{"formula": "In2AlP2As", "sg": "No. 44", "xc": "GGA-PBEsol", "reciprocal of the direction-averaged inverse hole effective mass [m₀]": 0.173}
{"formula": "BiNbTe4", "sg": "No. 74", "case": "(010) plane strained biaxially by +1%, remaining dimensions unchanged", "xc": "r2SCAN meta-GGA", "avg. NN distance r_NN [angstrom]": 2.866, "d_min(Te–first shell) [angstrom]": 2.811, "maximum first-shell Te–neighbour separation r_max [angstrom]": 3.434}
{"formula": "Fe2PtPd3Ni6", "sg": "No. 25", "xc": "MACE-MPA-0 (machine-learned potential)", "polycrystalline shear modulus in the Voigt-Reuss-Hill approximation [GPa]": 79.05, "polycrystalline Young's modulus (Hill) [GPa]": 208.4, "Poisson's ratio (Voigt–Reuss–Hill average)": 0.318, "longitudinal wave velocity of the polycrystalline aggregate [km s⁻¹]": 5.281, "transverse acoustic velocity v_T in polycrystalline form [km s⁻¹]": 2.729, "Debye temperature from elastic constants [K]": 389.3}
{"formula": "tantalum ditelluride (TaTe2)", "sg": "No. 166", "xc": "PBE+D3(BJ)", "near-Fermi-level density of states (DOS, window half-width ≈ 0.2 eV) [states/eV per atom]": 0.639, "mean Fermi speed [10⁵ m/s]": 5.024}
{"formula": "ZnAl2P2I2", "sg": "No. 42", "case": "C2-ordered, unlike-pair fraction 100%", "xc": "GGA-PBE", "volume [Å^3/atom]": 30.5}
{"formula": "MnCoPt", "sg": "No. 156", "xc": "DFT-LDA", "net magnetization [μ_B/atom]": 1.62}
{"formula": "Ta2NS", "sg": "No. 38", "case": "uniaxial strain ε = -2.4% along [010]", "xc": "PET-OMAD-S (machine-learned potential)", "energy relative to the unstrained structure [meV atom⁻¹]": 5.729, "stress along the uniaxial loading direction (positive for tension) [GPa]": -5.816}
{"formula": "CsRbW4S12", "sg": "No. 216", "xc": "PET-OMAD-S (machine-learned potential)", "volume [Å^3/atom]": 26.7}
{"formula": "ScInGa2O6", "sg": "No. 156", "case": "biaxial ε_∥ = -0.5%, (0001) plane", "xc": "GGA-PBEsol", "CBM effective mass [m₀]": 0.24}
{"formula": "TaNbC2", "sg": "No. 123", "xc": "GGA-PBE", "remark": "without LO-TO splitting", "highest optical phonon frequency at Γ [cm-1]": 593}
{"formula": "KO3Br", "sg": "No. 160", "case": "sheared by +1.5% between the [0001] and [11-20] axes", "xc": "DFT-LDA", "CBM effective mass [m₀]": 0.51}
{"formula": "ScInAl2O6", "sg": "No. 146", "case": "biaxial ε_∥ = +1%, (10-10) plane", "xc": "GGA-PBEsol", "remark": "doubtful", "reciprocal of the direction-averaged inverse hole effective mass [m₀]": 2.101}